Computed values

r2SCAN+rVV10 with HSE06 band edges run on orthorhombic Si₂CN₄(100)/orthorhombic GeAsSe(001) finished: valence band offset of Si₂CN₄ with respect to GeAsSe = -1.42 eV, conduction band offset of Si₂CN₄ with respect to GeAsSe = 2.07 eV
r2SCAN+rVV10 with HSE06 band edges run on tetragonal AlInAs₂(100) [zincblende (110)]/tetragonal CuGaS₂(101), fit 3 finished: valence band offset of AlInAs₂ with respect to CuGaS₂ = 0.508 eV, conduction band offset of AlInAs₂ with respect to CuGaS₂ = -0.277 eV
r2SCAN+rVV10 with HSE06 band edges run on R3m GeTe(11-20) on P2/c InTaO4(110) finished: valence band offset of GeTe with respect to InTaO₄ = 3.47 eV, conduction band offset of GeTe with respect to InTaO₄ = -1.19 eV
r2SCAN+rVV10 with HSE06 band edges run on α-BiTaO₄(110)/monoclinic BiVO₄(110) finished: valence band offset of BiTaO₄ with respect to BiVO₄ = -0.615 eV, conduction band offset of BiTaO₄ with respect to BiVO₄ = 0.460 eV
r2SCAN+rVV10 with HSE06 band edges run on cubic Rb₂TeCl₆(111)/trigonal Tm₂O₂S(0001) (remark: 4f levels left out) finished: valence band offset of Rb₂TeCl₆ with respect to Tm₂O₂S = -1.46 eV, conduction band offset of Rb₂TeCl₆ with respect to Tm₂O₂S = -2.51 eV
r2SCAN+rVV10 with HSE06 band edges run on orthorhombic RuGa₂(001)/cubic SrF₂(111) finished: valence band offset of RuGa₂ with respect to SrF₂ = 6.12 eV, conduction band offset of RuGa₂ with respect to SrF₂ = -2.36 eV
r2SCAN+rVV10 with HSE06 band edges run on cubic GaSb(110)/SiC(110) (F4̄3m) finished: valence band offset of GaSb with respect to SiC = 1.81 eV, conduction band offset of GaSb with respect to SiC = 0.206 eV
r2SCAN+rVV10 with HSE06 band edges run on ε-GaSe(0001)/cubic Na₂Se(110), fit 2 finished: valence band offset of GaSe with respect to Na₂Se = 0.0369 eV, conduction band offset of GaSe with respect to Na₂Se = -1.13 eV